First-principles data

r2SCAN meta-GGA run on Cu2CoGa (P4/mmm) finished: average on-site plus induced spin moment μs per Co = 1.71 μB
r²SCAN+U run on EuRh2Si2 (I4/mmm) finished: average on-site plus induced spin moment μs per Eu = 7.1 μB
r2SCAN meta-GGA run on TaVIr2 (P4/mmm) (remark: With all its spins parallel, the crystal lies 10 meV per spin above this order in r2SCAN, which is far more than in the model. So its spins don't follow the model, and none of these values can be relied on) finished: average on-site plus induced spin moment μs per V = 0.87 μB
r²SCAN+U run on La2NiInO6 (P21/c) finished: average on-site plus induced spin moment μs per Ni = 1 μB
r2SCAN meta-GGA run on Ta2Ni3Al (P63/mmc) finished: average on-site plus induced spin moment μs per Ta = 0.65 μB, average on-site plus induced spin moment μs per Ni = 0.33 μB
r2SCAN meta-GGA run on Hf2VCr3 (R-3m) finished: average on-site plus induced spin moment μs per V = 0.66 μB, average on-site plus induced spin moment μs per Cr = 1.09 μB
r²SCAN+U+rVV10 run on cubic thallium manganese chloride finished: average on-site plus induced spin moment μs per Mn = 5 μB
r2SCAN meta-GGA run on NbP4O12 (C2/c) finished: average on-site plus induced spin moment μs per Nb = 1 μB
r2SCAN meta-GGA run on CaTiSb (P4/nmm) finished: average on-site plus induced spin moment μs per Ti = 1.2 μB
r²SCAN+rVV10 run on FeC4PH12Br4 (F-43m) finished: average on-site plus induced spin moment μs per Fe = 5 μB
r²SCAN+U run on Ca2NiF6 (P42/mnm) finished: average on-site plus induced spin moment μs per Ni = 2 μB
r2SCAN meta-GGA run on NaFeN (P21/c) finished: average on-site plus induced spin moment μs per Fe = 3.1 μB